First-principles data

When Cs4NF(010) surface (C2/m, monoclinic) (9.0 Å thick) is calculated with GGA-PBE, the γ_surf is 0.1 J/m^2.
When a sheet of AsP is calculated with GGA-PBEsol, the CBM depth below vacuum is 4.0 eV.
We ran GGA-PBE on a neutral Nb vacancy in Nb2CN (R-3m) (28-atom cell) and found that its DOS within ~0.4 eV of E_F is 0.335 states/eV per atom.
When a neutral missing Al atom (V_Al) (next to 3 P and 1 Sb) in Al3PAsSb (P3m1, trigonal) (calculated in a cell of 24 atoms) is calculated with r²SCAN, the average outward breathing displacement of the defect's nearest neighbours is 0.014 Å and the maximum atomic displacement in the host lattice is 0.403 Å.
We ran PBE+D3(BJ) on SnPtS4 (P2/m) and found that its V/N is 20 A^3/atom.
When neutral Si on the Mg site (Si_Mg) (site 1 of 2) in Mg2SnSiN4 (I-4, tetragonal) (32-atom supercell, referenced to the pure elements) is calculated with MACE-MPA-0 (machine-learned potential), the defect formation energy is 1.6 eV.
We ran LDA on a neutral missing Ga atom (V_Ga) (site 2 of 3) in ordered Ga0.75Al0.25N (P3m1, trigonal) (calculated in a cell of 32 atoms) and found that its average outward breathing displacement of the defect's nearest neighbours is 0.171 Å and its maximum atomic displacement in the host lattice is 0.174 Å.
When Ga2AlNAs2 (I-4m2, tetragonal) is calculated with GGA-PBEsol, the computed E_LUMO − E_HOMO is 0.000 eV.